[SevenNet-l3i5 (machine-learned potential)] Sr2RuCuO6 (R3) (remark: doubtful): energy of formation = -1.63 eV per atom
[DFT-PBEsol] La3AuAg3 (Imm2), (100) slab, 7.4 Å thick: work function = 3.17 eV
[revPBE0] HfSn3S4Se4 (P3m1), neutral Hf-on-Sn antisite (site 1 of 3), 36-atom cell: theoretical widest gap near the Fermi level = 1.982 eV, theoretical gap between filled and empty levels = 1.982 eV
[DFT-HSE06] Cs2PoCl2Br4 (I4/mmm): theoretical band gap = 3.57 eV
[DFT-r2SCAN] TaAu5 (Amm2), (010) slab, 7.0 Å thick (remark: doubtful): density of states within about 0.2 eV of the Fermi level = 0.346 states/eV per atom
[DFT-r2SCAN] Ta4W3Ru (Pmmm), neutral Ta vacancy (next to 8 W), 32-atom cell: density of states within about 0.4 eV of the Fermi level = 0.590 states/eV per atom
[MACE-MPA-0 (machine-learned potential)] Ti4PdS8 (I-4m2): volume = 19.7 Å³ per atom
[DFT-PBEsol] Pt7Ag2 (P-31m): energy of formation = 0.02 eV per atom
[HISS] Co3PtAl4 (P4/mmm), Ge substituting for Al, 1 in 16: density of states within about 0.4 eV of the Fermi level = 0.197 states/eV per atom
[HISS+SOC] TaNb2 (I4/mmm), (001) slab, 14.8 Å thick: density of states within about 0.2 eV of the Fermi level = 0.819 states/eV per atom
[DFT (LDA)] SrCaMgPAs (Cmc21), neutral As vacancy, 60-atom cell, from the pure elements (remark: doubtful: it includes the strain energy of another functional's geometry): defect formation energy = 3.93 eV
[DFT-PBEsol] LaTi3O7 (P21/m) (remark: doubtful: the average over energy may be far from the value at the Fermi level itself, and can even change the other way): density of states within about 0.4 eV of the Fermi level = 0.281 states/eV per atom
[DFT-PBEsol] SrPdGa2 (R-3m), (11-20) surface, 10.8 Å film: work function = 3.70 eV
[DFT-r2SCAN] W3GeSi5 (Fmm2), neutral antisite Ge on the Si sublattice (GeSi) (next to 5 Si and 5 W), 27 atoms/cell: density of states within about 0.4 eV of the Fermi level = 0.118 states/eV per atom
[M06-SX] CaB2H8 (P42/m), Mg substituting for Ca, 1 in 4: theoretical widest gap near the Fermi level = 6.883 eV, theoretical gap between filled and empty levels = 6.883 eV
[DFT-r2SCAN] V4AlSe8 (F-43m), neutral Se interstitial (Se_i), 26-atom supercell, referenced to the pure elements: defect formation energy = 2.19 eV
[DFT-HSE06] Sc4OsCl4 (C2/c), (110) slab, 15.9 Å thick: electron affinity = 2.28 eV
[GAM] Ba2PdGe, (11-20) surface slab, thickness: approx. 9 Å, indexing: ordered cell, substitution: Au for outermost Pd: theoretical band gap = 0.00 eV
[PET-MAD-S 1.6 (machine-learned potential)] TiNbCAs (P-6m2): energy of formation = -0.94 eV per atom
[DFT-PBEsol] Pb4Cd2S3Se3 (C2/m), neutral H at an interstitial site (H_i), 36 atoms/cell: theoretical gap between filled and empty levels = 0.000 eV
[SevenNet-l3i5 (machine-learned potential)] MgZnSi2O6 (C2/c): bulk modulus = 87 GPa
[DFT-r2SCAN] CaPbF6 (calcium hexafluoroplumbate) (Fm-3m), In-on-Pb substitution (InPb), 1 out of 4: lattice constant a = 8.625 Å, mean distance from the doped site to its 6 nearest neighbours = 2.072 Å, change in volume per atom = 0.129 %
[DFT-HSE06] MgSe (magnesium selenide) (P3121): volume = 20.3 Å³ per atom
[B1WC] SiC2N4 (Pn-3m), Cu-on-Si substitution (CuSi), 1 out of 4: theoretical widest gap near the Fermi level = 4.108 eV, net spin moment of the cell = 3 μB, largest spin moment on one atom = 0.704 μB